First-principles data

Crystal & Symmetry & Functional & Result \\
\hline
CuMg14AlO16 (copper magnesium aluminum oxide) & No. 47 & r2SCAN meta-GGA & rms displacement of Al along the a axis at 298 K 0.109 Å; √⟨u_b²⟩ of Al at 298 K 0.062 Å; u_rms of Al along c at 298 K 0.052 Å; rms displacement of O along the a axis at 298 K 0.066 Å; √⟨u_b²⟩ of O at 298 K 0.065 Å; u_rms of O along c at 298 K 0.064 Å \\
Nb2CP MAX phase & - & r2SCAN meta-GGA & u_rms of Nb along c at 298 K 0.050 Å; 298 K rms displacement ⟨u_⊥c²⟩^(1/2) of niobium atoms 0.054 Å; u_rms of C along c at 298 K 0.065 Å; 298 K rms displacement ⟨u_⊥c²⟩^(1/2) of carbon atoms 0.061 Å; u_rms of P along c at 298 K 0.054 Å; 298 K rms displacement ⟨u_⊥c²⟩^(1/2) of phosphorus atoms 0.059 Å \\
Er2O2Se & No. 164 & r2SCAN meta-GGA & u_rms of Er along c at 298 K 0.063 Å; 298 K rms displacement ⟨u_⊥c²⟩^(1/2) of erbium atoms 0.063 Å; u_rms of O along c at 298 K 0.070 Å; 298 K rms displacement ⟨u_⊥c²⟩^(1/2) of oxygen atoms 0.074 Å; u_rms of Se along c at 298 K 0.066 Å; 298 K rms displacement ⟨u_⊥c²⟩^(1/2) of selenium atoms 0.072 Å \\
AlGeSe3 & No. 162 & r2SCAN+rVV10 & u_rms of Al along c at 298 K 0.137 Å; 298 K rms displacement ⟨u_⊥c²⟩^(1/2) of aluminum atoms 0.095 Å; u_rms of Ge along c at 298 K 0.125 Å; 298 K rms displacement ⟨u_⊥c²⟩^(1/2) of germanium atoms 0.086 Å; u_rms of Se along c at 298 K 0.123 Å; 298 K rms displacement ⟨u_⊥c²⟩^(1/2) of selenium atoms 0.091 Å \\
Ag2SiO3 & No. 19 & r2SCAN meta-GGA & rms displacement of Ag along the a axis at 298 K 0.118 Å; √⟨u_b²⟩ of Ag at 298 K 0.122 Å; u_rms of Ag along c at 298 K 0.134 Å; rms displacement of Si along the a axis at 298 K 0.086 Å; √⟨u_b²⟩ of Si at 298 K 0.092 Å; u_rms of Si along c at 298 K 0.093 Å \\
Gd2B4O9 & No. 2 & r2SCAN meta-GGA & rms displacement of Gd along the a axis at 298 K 0.064 Å; √⟨u_b²⟩ of Gd at 298 K 0.062 Å; u_rms of Gd along c at 298 K 0.059 Å; rms displacement of B along the a axis at 298 K 0.062 Å; √⟨u_b²⟩ of B at 298 K 0.064 Å; u_rms of B along c at 298 K 0.063 Å \\
triclinic RbNbO3 & - & r2SCAN meta-GGA & rms displacement of Rb along the a axis at 298 K 0.196 Å; √⟨u_b²⟩ of Rb at 298 K 0.191 Å; u_rms of Rb along c at 298 K 0.213 Å; rms displacement of Nb along the a axis at 298 K 0.082 Å; √⟨u_b²⟩ of Nb at 298 K 0.099 Å; u_rms of Nb along c at 298 K 0.093 Å \\
In2GeS & No. 122 & r2SCAN+rVV10 & u_rms of In along c at 298 K 0.122 Å; 298 K rms displacement ⟨u_⊥c²⟩^(1/2) of indium atoms 0.124 Å; u_rms of Ge along c at 298 K 0.117 Å; 298 K rms displacement ⟨u_⊥c²⟩^(1/2) of germanium atoms 0.120 Å; u_rms of S along c at 298 K 0.108 Å; 298 K rms displacement ⟨u_⊥c²⟩^(1/2) of sulfur atoms 0.110 Å \\
LiSiBO4 & I-4 & r2SCAN meta-GGA & u_rms of O along c at 298 K 0.078 Å; 298 K rms displacement ⟨u_⊥c²⟩^(1/2) of oxygen atoms 0.071 Å \\
SrThBr6 (strontium thorium bromide) & No. 51 & r2SCAN+rVV10 & rms displacement of Sr along the a axis at 298 K 0.109 Å; √⟨u_b²⟩ of Sr at 298 K 0.112 Å; u_rms of Sr along c at 298 K 0.144 Å; rms displacement of Th along the a axis at 298 K 0.099 Å; √⟨u_b²⟩ of Th at 298 K 0.088 Å; u_rms of Th along c at 298 K 0.153 Å \\
K3PO4 & No. 62 & r2SCAN meta-GGA & rms displacement of O along the a axis at 298 K 0.131 Å; √⟨u_b²⟩ of O at 298 K 0.135 Å; u_rms of O along c at 298 K 0.142 Å \\
AgHg2InS4 (silver mercury indium sulfide) & No. 121 & r2SCAN+rVV10 & u_rms of S along c at 298 K 0.143 Å; 298 K rms displacement ⟨u_⊥c²⟩^(1/2) of sulfur atoms 0.142 Å \\
CaPO3F·2H2O & P-1 & r2SCAN+rVV10 & rms displacement of Ca along the a axis at 298 K 0.100 Å; √⟨u_b²⟩ of Ca at 298 K 0.105 Å; u_rms of Ca along c at 298 K 0.100 Å; rms displacement of H along the a axis at 298 K 0.187 Å; √⟨u_b²⟩ of H at 298 K 0.180 Å; u_rms of H along c at 298 K 0.170 Å \\
Bi2IrO6 (bismuth iridium oxide) & No. 7 & r2SCAN meta-GGA & rms displacement of Bi along the a axis at 298 K 0.085 Å; √⟨u_b²⟩ of Bi at 298 K 0.077 Å; u_rms of Bi along c at 298 K 0.084 Å; rms displacement of Ir along the a axis at 298 K 0.063 Å; √⟨u_b²⟩ of Ir at 298 K 0.053 Å; u_rms of Ir along c at 298 K 0.056 Å \\
stannite Cu2CdSiTe4 & I-42m & r2SCAN+rVV10 & u_rms of Te along c at 298 K 0.107 Å; 298 K rms displacement ⟨u_⊥c²⟩^(1/2) of tellurium atoms 0.107 Å \\
GdTi2O5 (gadolinium titanium oxide) & No. 55 & r2SCAN+U & rms displacement of Gd along the a axis at 298 K 0.075 Å; √⟨u_b²⟩ of Gd at 298 K 0.063 Å; u_rms of Gd along c at 298 K 0.071 Å; rms displacement of Ti along the a axis at 298 K 0.065 Å; √⟨u_b²⟩ of Ti at 298 K 0.063 Å; u_rms of Ti along c at 298 K 0.062 Å \\
CuScTe2 (copper scandium telluride) & No. 12 & r2SCAN+rVV10 & rms displacement of Te along the a axis at 298 K 0.095 Å; √⟨u_b²⟩ of Te at 298 K 0.099 Å; u_rms of Te along c at 298 K 0.097 Å \\
PdPtS2 (palladium platinum sulfide) & No. 47 & r2SCAN meta-GGA & rms displacement of Pd along the a axis at 298 K 0.083 Å; √⟨u_b²⟩ of Pd at 298 K 0.094 Å; u_rms of Pd along c at 298 K 0.071 Å; rms displacement of Pt along the a axis at 298 K 0.095 Å; √⟨u_b²⟩ of Pt at 298 K 0.074 Å; u_rms of Pt along c at 298 K 0.070 Å \\
CaZr4(PO4)6 & No. 148 & r2SCAN meta-GGA & u_rms of O along c at 298 K 0.121 Å; 298 K rms displacement ⟨u_⊥c²⟩^(1/2) of oxygen atoms 0.117 Å \\
Nd4Si3S12 & No. 161 & r2SCAN meta-GGA & u_rms of Nd along c at 298 K 0.113 Å; 298 K rms displacement ⟨u_⊥c²⟩^(1/2) of neodymium atoms 0.113 Å; u_rms of Si along c at 298 K 0.091 Å; 298 K rms displacement ⟨u_⊥c²⟩^(1/2) of silicon atoms 0.090 Å; u_rms of S along c at 298 K 0.104 Å; 298 K rms displacement ⟨u_⊥c²⟩^(1/2) of sulfur atoms 0.110 Å \\
alpha-MgSO4 & - & r2SCAN meta-GGA & rms displacement of Mg along the a axis at 298 K 0.089 Å; √⟨u_b²⟩ of Mg at 298 K 0.078 Å; u_rms of Mg along c at 298 K 0.078 Å; rms displacement of S along the a axis at 298 K 0.060 Å; √⟨u_b²⟩ of S at 298 K 0.064 Å; u_rms of S along c at 298 K 0.073 Å \\
Li6Zr2O7 (lithium zirconium oxide) & No. 15 & r2SCAN meta-GGA & rms displacement of Li along the a axis at 298 K 0.108 Å; √⟨u_b²⟩ of Li at 298 K 0.110 Å; u_rms of Li along c at 298 K 0.119 Å; rms displacement of Zr along the a axis at 298 K 0.061 Å; √⟨u_b²⟩ of Zr at 298 K 0.059 Å; u_rms of Zr along c at 298 K 0.060 Å \\
CuGaAlO4 (copper gallium aluminum oxide) & No. 91 & r2SCAN meta-GGA & u_rms of Cu along c at 298 K 0.074 Å; 298 K rms displacement ⟨u_⊥c²⟩^(1/2) of copper atoms 0.062 Å; u_rms of Ga along c at 298 K 0.061 Å; 298 K rms displacement ⟨u_⊥c²⟩^(1/2) of gallium atoms 0.058 Å; u_rms of Al along c at 298 K 0.069 Å; 298 K rms displacement ⟨u_⊥c²⟩^(1/2) of aluminum atoms 0.058 Å \\
CaAgF4 & I4/mcm & r2SCAN meta-GGA & u_rms of Ag along c at 298 K 0.077 Å; 298 K rms displacement ⟨u_⊥c²⟩^(1/2) of silver atoms 0.092 Å; u_rms of Ca along c at 298 K 0.087 Å; 298 K rms displacement ⟨u_⊥c²⟩^(1/2) of calcium atoms 0.085 Å; u_rms of F along c at 298 K 0.112 Å; 298 K rms displacement ⟨u_⊥c²⟩^(1/2) of fluorine atoms 0.108 Å \\
columbite NiNb2O6 & - & r2SCAN+U & rms displacement of O along the a axis at 298 K 0.076 Å; √⟨u_b²⟩ of O at 298 K 0.077 Å; u_rms of O along c at 298 K 0.073 Å \\
montroydite (HgO) & Pnma & r2SCAN+rVV10 & rms displacement of Hg along the a axis at 298 K 0.116 Å; √⟨u_b²⟩ of Hg at 298 K 0.132 Å; u_rms of Hg along c at 298 K 0.124 Å; rms displacement of O along the a axis at 298 K 0.125 Å; √⟨u_b²⟩ of O at 298 K 0.171 Å; u_rms of O along c at 298 K 0.129 Å \\
BS2 & No. 14 & r2SCAN+rVV10 & rms displacement of B along the a axis at 298 K 0.135 Å; √⟨u_b²⟩ of B at 298 K 0.106 Å; u_rms of B along c at 298 K 0.154 Å; rms displacement of S along the a axis at 298 K 0.132 Å; √⟨u_b²⟩ of S at 298 K 0.110 Å; u_rms of S along c at 298 K 0.190 Å \\
LaCeN2 (lanthanum cerium nitride) & No. 166 & r2SCAN meta-GGA & u_rms of La along c at 298 K 0.071 Å; 298 K rms displacement ⟨u_⊥c²⟩^(1/2) of lanthanum atoms 0.070 Å; u_rms of Ce along c at 298 K 0.068 Å; 298 K rms displacement ⟨u_⊥c²⟩^(1/2) of cerium atoms 0.067 Å; u_rms of N along c at 298 K 0.094 Å; 298 K rms displacement ⟨u_⊥c²⟩^(1/2) of nitrogen atoms 0.096 Å \\
Ag2CdGeS4 & No. 121 & r2SCAN meta-GGA & u_rms of S along c at 298 K 0.125 Å; 298 K rms displacement ⟨u_⊥c²⟩^(1/2) of sulfur atoms 0.132 Å \\
Nd2Cu(SO4)2(TeO3)2 & P-1 & r2SCAN meta-GGA & rms displacement of O along the a axis at 298 K 0.112 Å; √⟨u_b²⟩ of O at 298 K 0.111 Å; u_rms of O along c at 298 K 0.110 Å \\
BaSr5O6 & C2/m & r2SCAN meta-GGA & rms displacement of O along the a axis at 298 K 0.092 Å; √⟨u_b²⟩ of O at 298 K 0.092 Å; u_rms of O along c at 298 K 0.093 Å \\
NdZnSbO & No. 129 & r2SCAN meta-GGA & u_rms of O along c at 298 K 0.099 Å; 298 K rms displacement ⟨u_⊥c²⟩^(1/2) of oxygen atoms 0.082 Å \\